Computed values

When LaPtGa₂ (space group Cmcm) is calculated with r2SCAN, the product of resistivity and electron mean free path along the least favourable axis is 26.3 ×10⁻¹⁶ Ω m².
When Ti₅Mo₄In (space group P4/mmm) is calculated with r2SCAN, the product of resistivity and electron mean free path along the least favourable axis is 26.8 ×10⁻¹⁶ Ω m².
We ran r2SCAN on Mg₂Rh₃Ge (space group Cmmm) and found that its product of resistivity and electron mean free path along the least favourable axis is 22.5 ×10⁻¹⁶ Ω m².
When MnPt₉Al₂ (space group P4/mmm) is calculated with r2SCAN, the product of resistivity and electron mean free path along the least favourable axis is 13.4 ×10⁻¹⁶ Ω m² and the charge-current spin polarization P_j is 11 %.
When Sc₃Zr₂ (space group R3̄m) is calculated with r2SCAN, the product of resistivity and electron mean free path along the least favourable axis is 42.1 ×10⁻¹⁶ Ω m².
We ran r2SCAN on Y₂Ir₃Si₅ (space group Ibam) and found that its product of resistivity and electron mean free path along the least favourable axis is 36.0 ×10⁻¹⁶ Ω m².
When SrRhSb (space group P2₁/c) is calculated with r2SCAN+rVV10, the product of resistivity and electron mean free path along the least favourable axis is 82.9 ×10⁻¹⁶ Ω m².
We ran r2SCAN on ThAsSe (space group P4/nmm) and found that its product of resistivity and electron mean free path along the least favourable axis is 130 ×10⁻¹⁶ Ω m².
When Ba₂AgAu₃Zn₄ (space group P4̄m2) is calculated with r2SCAN, the product of resistivity and electron mean free path along the least favourable axis is 24.8 ×10⁻¹⁶ Ω m².
When SrMgAgZn₂ (space group Imm2) is calculated with r2SCAN, the product of resistivity and electron mean free path along the least favourable axis is 14.4 ×10⁻¹⁶ Ω m².
We ran r2SCAN+rVV10 on La₈NSe₄S₃ (space group R3̄m) and found that its product of resistivity and electron mean free path along the least favourable axis is 35.3 ×10⁻¹⁶ Ω m².
When ScWMo (space group Imma) is calculated with r2SCAN, the product of resistivity and electron mean free path along the least favourable axis is 8.35 ×10⁻¹⁶ Ω m².